When Hf$_8$Ni$_9$Sn$_8$ (space group P$\bar{4}$m2) is calculated with DFT (r2SCAN), the magnetic moment per atom is 0.00 μB per atom.

We ran DFT (r2SCAN) on Ir$_5$SiSb$_2$ (space group I4/mcm) and found that its calculated E$_{gap}$ is 0.00 eV.